First-principles data

[GGA-PBEsol] PbHgSeTe (P3m1), in the unit cell of CdHgSeTe (remark: doubtful: a control may not isolate what it is meant to, or may not be quite as described): calculated VBM–CBM gap = 0.0 eV
[r2SCAN+rVV10] Au2CuIn (I4/mmm): cell volume per atom = 17 Å3/atom
[SevenNet-0+D3(BJ) (machine-learned potential)] Ba2AlTaO6 (Fm-3m) (remark: without LO-TO splitting): top zone-centre optical mode = 760 1/cm
[MS-PBEl] Sc2MnAuC (P4/mmm), at 4 GPa (remark: not the ground state): N(E) within ~0.2 eV of E_F = 0.449 states/eV per atom, electron spin polarization in an energy window around E_F = 8.93 %, maximum local spin moment = 3.296 μ_B
[GGA-PBEsol] Ta5VSn6 (C2/m): compression modulus = 130 GPa
[GGA-PBEsol] Li2Zn2AsP (Cm): transverse acoustic velocity v_T in polycrystalline form = 3.077 km/s, Debye temperature from elastic constants = 407.8 K
[r²SCAN] AgSn2P3 (Cc) (remark: doubtful: it includes the strain energy of another functional's geometry): E_form = 0.0 eV per atom
[r2SCAN+D3(BJ)] ScZrCdZn (P4mm): cell volume per atom = 20 Å3/atom
[r²SCAN] Ti2CGe MAX phase (P6_3/mmc), +1% equibiaxial strain in (10-10): electron-phonon resistivity at 300 K = 20 μΩ-cm [observed: unstrained Ti2CGe (211 MAX phase, P63/mmc): resistivity 30 μΩ cm (300 K)]
[GGA-PBEsol] ZnGa2O4 (Imma): average electron effective mass = 0.22 m_e
[r²SCAN] Al4NPBi2 (Pm): N(E) within ~0.2 eV of E_F = 0.192 states/eV per atom
[r2SCAN+D3(BJ)-ATM] SnO2 (Ibam): mean electronic dielectric constant ε_∞ = 3.409, directionally averaged long-wavelength refractive index = 1.846 [observed: SnO2 (P42/mnm): refractive index 2.09 (at 589 nm); SnO2 (rutile, P42/mnm): electronic permittivity 4]
[MACE-MPA-0 (machine-learned potential)] HgZn4SSe4 (R3m): cell volume per atom = 24 Å3/atom
[rVV10] B20 RuSi, +3% [001] uniaxial strain: cell volume per atom = 14 Å3/atom
[SevenNet-l3i5 (machine-learned potential)] Zn4SSe2Te (Cmmm): compression modulus = 69 GPa
[PET-OMat-S+D3(BJ) (machine-learned potential)] TeSbBr (P3m1): cell volume per atom = 32 Å3/atom
[r2SCAN+D3(BJ)] PoTe3Se8 (P2/m): calculated VBM–CBM gap = 0.3 eV
[GGA-PBEsol] 3C-AlN, [110], [001] shear strain component = +1.12%: strain energy = 0.737 meV atom⁻¹, shear stress = 2.008 GPa
[GGA-PBEsol] Ca2MgNP (P4/mmm): compression modulus = 76 GPa
[rVV10] Ni3Se4O2 (R3) (remark: doubtful: the cell and its end members may not have kept one structure): energy of mixing ΔE_mix (reference states: NiO2 and NiSe2, both in space group P-3m1) = 179.8 meV atom⁻¹
[r²SCAN] HfZnIn (P6_3/mmc): ρ_calc = 10.47 g/cm^3, mean NN distance = 2.773 angstrom, cell length a = 4.548 angstrom, c-axis lattice parameter = 6.353 angstrom, mean bond length between the Zn site and its 11 nearest neighbours = 2.967 angstrom
[PET-OMat-S (machine-learned potential)] HgPb2ZnTe4 (C2/m): E_form = -0.2 eV per atom
[MACE-MPA-0 (machine-learned potential)] Ti3NiPd2Ge3 (Amm2), +4.5% [100] uniaxial strain: strain energy = 11.19 meV atom⁻¹, uniaxial normal stress (compression negative) = 5.479 GPa
[r2SCAN+D3(BJ)] Au2In2Se3S (Pm): m_h* (harmonic average over directions) = 0.500 m_e